Simulation summary

crystal  symmetry  system  functional  result
Na3ScP2O8  C2/m  -  SevenNet-0+D3(BJ) (machine-learned potential)  softest optical mode frequency at q = 0 (negative if unstable) 43.24 cm^-1
Zn2CdHgS3Se  Pm  (001) plane strained biaxially by +2.4%, remaining dimensions unchanged  DFT (r2SCAN)  softest optical mode frequency at q = 0 (negative if unstable) 31.11 cm^-1
intermetallic Pd2In3  P-3m1  ε_[0001] = -1.2%, uniaxial  DFT (PBEsol)  softest optical mode frequency at q = 0 (negative if unstable) 90.49 cm^-1
cinnabar (mercury(II) sulfide)  P3221  +0.75% shear, axes [0001] and [1-100]  rVV10  softest optical mode frequency at q = 0 (negative if unstable) 35.18 cm^-1
LuHBr2  P63/mmc  -  vdW-DF-C09  softest optical mode frequency at q = 0 (negative if unstable) 17.13 cm^-1
intermetallic Mg4PtCu  I422  -  DFT (PBEsol)  softest optical mode frequency at q = 0 (negative if unstable) 125.9 cm^-1; ab-plane electron-phonon resistivity at room temperature 6.123 uOhm cm; ρ_ph(300 K) along c 10.53 uOhm cm; e-ph coupling constant 0.226; electronic mean free path ℓ at room temperature 18.57 nm
TlPS3  Immm  -  DFT (PBEsol)  softest optical mode frequency at q = 0 (negative if unstable) 23.99 cm^-1
epsilon-titanium(II) oxide  -  under biaxial strain of +4.5% in the (0001) plane  hybrid DFT (HSE06)  softest optical mode frequency at q = 0 (negative if unstable) 251.3 cm^-1
MoS2 (moly disulfide)  R-3m  -  vdW-DF  softest optical mode frequency at q = 0 (negative if unstable) 180.7 cm^-1
ZrMo2SiC4  P3m1  (10-10) plane strained biaxially by +1%, remaining dimensions unchanged  DFT (r2SCAN)  softest optical mode frequency at q = 0 (negative if unstable) 84.22 cm^-1
vacancy-ordered double perovskite caesium hexachloroplumbate(IV)  -  -  DFT (r2SCAN)  softest optical mode frequency at q = 0 (negative if unstable) 48.08 cm^-1; mean κ_lat (T = 300 K) 0.400 W/mK; κ_l,avg (300 K, no isotope scattering) 0.401 W/mK
BeZnSnSiP4  I-4  -  DFT (PBEsol)  softest optical mode frequency at q = 0 (negative if unstable) 111.8 cm^-1